First-principles data

According to r2SCAN+rVV10, C11H19N3O6 in P-1 has a cell volume per atom of 8.2 Å³/atom. At the r2SCAN meta-GGA level, AuCoTa in I4mm shows a mean atomic spin moment of cobalt including its induced spin density of 0.90 μB. According to r2SCAN meta-GGA, AlIn2Mg6 in C2/c has a cell volume per atom of 22.1 Å³/atom. At the r2SCAN+rVV10 level, Mg2LiK3Cl8 in P-3m1 shows a hole effective mass m_h* in the (001) plane of 1.9 m₀. According to r2SCAN meta-GGA, C14 Laves phase Tc2Dy has a mean Bader atomic volume of dysprosium of 15.6 Å3 and a mean Bader atomic volume of technetium of 19.5 Å3. According to r2SCAN meta-GGA, SnGaO2 in R-3m has a L* (CIELAB colour) of 86, a color coordinate a* of -2, a colour coordinate b* of 5 and a C* (CIELAB color) of 5. According to HSE06 hybrid DFT, CeNa3Br6 in C2 has a calculated band gap of 4.84 eV. According to r2SCAN meta-GGA, Lu5Ge3O in P63/mcm has a Ge-site V_zz of 6.97 ×10²¹ V/m², a Ge quadrupolar asymmetry parameter η_Q of 0.16, a modulus of the germanium nuclear quadrupole coupling e²Qq/h of 33.0 MHz, a frequency of the uppermost Ge NQR line of 5.49 MHz, an O-site V_zz of 0.91 ×10²¹ V/m² and an O quadrupolar asymmetry parameter η_Q of 0.00. According to r2SCAN meta-GGA, ZnIrBa2 in Amm2 has a small-sphere absorption in water over the 400–700 nm range of 18 μm²/μm³ and a small-sphere absorption in water over the 700–1350 nm range of 6.0 μm²/μm³. According to HSE06 hybrid DFT, NaRhTe2 in P-3m1 has a calculated minimum direct band gap of 1.13 eV, a calculated band gap including spin-orbit coupling of 0.48 eV and a calculated smallest direct gap including spin–orbit coupling (SOC) of 1.02 eV. At the r2SCAN meta-GGA level, Sn3Y4La2O2 in I4/mmm shows a relative change in magnetic moment per unit volumetric strain, (dM/M)/(dV/V) of -0.39 and a K of 73.8 GPa. According to r2SCAN meta-GGA, SnNa2TeO6 in P21/c has a Te-site V_zz of -1.17 ×10²¹ V/m² and a Te quadrupolar asymmetry parameter η_Q of 0.82.